{"compound": "Ta5NbS6", "space_group": "P-31m, #162", "method": "DFT-HSE06", "volume [Å³ per atom]": 15.1}
{"compound": "Nb3Ru6In2Ga", "space_group": "Immm", "method": "PET-OMAD-S (machine-learned potential)", "shear modulus (Hill average) [GPa]": 108.5, "Young's modulus (Hill average) [GPa]": 280.1, "highest zone-centre vibration of the computed cell [cm⁻¹]": 244.5, "energy of mixing from NbRu2Ga and NbRu2In in the Fm-3m structure [meV/atom]": 4.835, "Poisson's ratio (Hill average)": 0.290, "longitudinal speed of sound in a polycrystal [km/s]": 5.842}
{"compound": "HfNiP", "space_group": "P-6m2, #187", "method": "MACE-MPA-0 (machine-learned potential)", "volume [Å³ per atom]": 14.5}
{"compound": "Ga4BAs5", "space_group": "I-4m2", "system": "+1% uniaxial strain along [100]", "method": "DFT-HSE06", "theoretical smallest direct gap [eV]": 1.130, "energy relative to the unstrained cell [meV/atom]": 0.883, "uniaxial stress, positive in tension [GPa]": 1.346}
{"compound": "AlInSe2", "space_group": "P4/mmm", "method": "DFT-HSE06", "volume [Å³ per atom]": 22.7}
{"compound": "CsBa2F5", "space_group": "I4/mmm, #139", "method": "rev-vdW-DF2", "energy of formation [eV per atom]": -3.59}
{"compound": "Mg2PbSe4", "space_group": "I-42m, #121", "method": "DFT-HSE06", "elastic Debye temperature [K]": 172.2}
{"compound": "La6Tl3In", "space_group": "Pmm2", "method": "DFT-r2SCAN", "density of states within about 0.4 eV of the Fermi level [states/eV per atom]": 0.934, "highest zone-centre vibration of the computed cell [cm⁻¹]": 127.5, "energy of mixing from La3In2 and La3Tl2 in the Immm structure [meV/atom]": 1.587}
{"compound": "BeHg2Zn2Te5", "space_group": "R3m", "method": "DFT-PBEsol", "hole mass (harmonic mean over directions) [m_e]": 0.095, "shear modulus (Hill average) [GPa]": 19.96, "Young's modulus (Hill average) [GPa]": 52.49, "elastic constant C11 [GPa]": 73.92, "elastic constant C12 [GPa]": 31.92}
{"compound": "YSc2In2N5", "space_group": "R-3m", "method": "PET-OMAD-S+D3(BJ) (machine-learned potential)", "energy of formation [eV per atom]": -1.24}
{"compound": "MoN2F4", "space_group": "P-1, #2", "system": "uniaxial ε_[100] = +1.6%, ε⊥ = 0", "method": "HISS", "remark": "doubtful: a control may not isolate what it is meant to, or may not be quite as described", "theoretical band gap [eV]": 3.39}
{"compound": "L12 PtCu3", "method": "WC", "density of states within about 0.4 eV of the Fermi level [states/eV per atom]": 0.487}